First-principles data

crystal  symmetry  system  functional  remark  result
trigonal BiPtTe(0001) slab  P3m1, no. 156  -  RPBE  -  adsorption energy of C by RPBE 4.86 eV; adsorption energy of CH3 by RPBE 1.26 eV; adsorption energy of C less that of CH3 by RPBE 3.60 eV
TbCu4Cd  F-43m  -  RPBE  -  adsorption energy of C by RPBE 3.33 eV
tetragonal Hf2Pt2In(101) slab  P4_2/mnm, no. 136  -  RPBE  -  adsorption energy of C by RPBE 1.95 eV
PrNi7  C2/m  (20-1) surface  RPBE  -  adsorption energy of C by RPBE 1.57 eV; adsorption energy of O by RPBE -0.78 eV; adsorption energy of C less that of O by RPBE 2.35 eV
rhombohedral Pd2GaSn3(0001) slab  R-3m, no. 166  slab: large  RPBE  -  adsorption energy of C by RPBE 4.53 eV; adsorption energy of CH3 by RPBE 0.89 eV; adsorption energy of C less that of CH3 by RPBE 3.64 eV
CeCoC2  Amm2  (111) surface  RPBE  -  adsorption energy of C by RPBE 2.32 eV; adsorption energy of CH3 by RPBE -0.03 eV; adsorption energy of C less that of CH3 by RPBE 2.35 eV
monoclinic BiRh2Te3(100) slab  P2_1/m, no. 11  -  RPBE  -  adsorption energy of C by RPBE 4.63 eV; adsorption energy of CH3 by RPBE 1.11 eV; adsorption energy of C less that of CH3 by RPBE 3.51 eV
orthorhombic HfPt2Zn(001) slab  Pmmn, no. 59  slab: large  RPBE  -  adsorption energy of C by RPBE 3.06 eV; adsorption energy of O by RPBE -0.39 eV; adsorption energy of C less that of O by RPBE 3.45 eV
PdSe  P42/m  (210) surface  RPBE  -  adsorption energy of C by RPBE 3.46 eV
trigonal ZrPt27Au17B6(0001) slab  P3m1, no. 156  slab: large  RPBE  relaxed again to a volume 9% larger than its try's  adsorption energy of C by RPBE 4.48 eV; adsorption energy of CH3 by RPBE 1.20 eV; adsorption energy of C less that of CH3 by RPBE 3.27 eV
tetragonal Tb2Pd2Sn(201) slab  P4/mbm, no. 127  -  RPBE  -  adsorption energy of C by RPBE 3.16 eV; adsorption energy of CH3 by RPBE 0.63 eV; adsorption energy of C less that of CH3 by RPBE 2.53 eV
Pt2Al  Pnma  (013) surface  RPBE  -  adsorption energy of C by RPBE 2.87 eV; adsorption energy of CH3 by RPBE 0.76 eV; adsorption energy of C less that of CH3 by RPBE 2.10 eV
Nd7VO4Se8  Pbam  (010) surface  RPBE  -  adsorption energy of C by RPBE 5.05 eV
full-Heusler Ru2VSi(110) slab  -  slab: large  RPBE  -  adsorption energy of C by RPBE 1.77 eV; adsorption energy of O by RPBE -0.96 eV; adsorption energy of C less that of O by RPBE 2.73 eV
tetragonal ReGaSi(001) slab  P4/nmm, no. 129  -  RPBE  -  adsorption energy of C by RPBE 2.63 eV; adsorption energy of O by RPBE 0.47 eV; adsorption energy of C less that of O by RPBE 2.16 eV
CoNiSi  Pnma  (210) surface  RPBE  -  adsorption energy of C by RPBE 2.03 eV; adsorption energy of O by RPBE -0.14 eV; adsorption energy of C less that of O by RPBE 2.17 eV
tetragonal Pt2ZnAl(102) slab  P4/mmm, no. 123  slab: large  RPBE  -  adsorption energy of C by RPBE 3.64 eV; adsorption energy of O by RPBE -0.06 eV; adsorption energy of C less that of O by RPBE 3.71 eV
cubic Th3Ni3Sb4(110) slab  I-43d, no. 220  -  RPBE  -  adsorption energy of C by RPBE 2.35 eV
cubic MnCoNiGe(110) slab  F-43m, no. 216  -  RPBE  -  adsorption energy of C by RPBE 1.83 eV; adsorption energy of O by RPBE -0.23 eV; adsorption energy of C less that of O by RPBE 2.05 eV
hexagonal Pd6In2B(0001) slab  P6_3mc, no. 186  slab: large  RPBE  -  adsorption energy of C by RPBE 4.15 eV; adsorption energy of CH3 by RPBE 1.02 eV; adsorption energy of C less that of CH3 by RPBE 3.12 eV
tetragonal Ir3Pt19Cu2Si12(113) slab  P-42m, no. 111  -  RPBE  -  adsorption energy of C by RPBE 3.14 eV
Mo2GaSi3  P4mm  (001) surface, slab: large  RPBE  -  adsorption energy of C by RPBE 1.83 eV; adsorption energy of O by RPBE -0.17 eV; adsorption energy of C less that of O by RPBE 2.01 eV
trigonal Ir2ZnAl2(01-11) slab  P-3m1, no. 164  -  RPBE  -  adsorption energy of C by RPBE 2.92 eV
cubic PdSnTe(100) slab  P2_13, no. 198  slab: large  RPBE  -  adsorption energy of C by RPBE 4.63 eV; adsorption energy of CH3 by RPBE 0.83 eV; adsorption energy of C less that of CH3 by RPBE 3.80 eV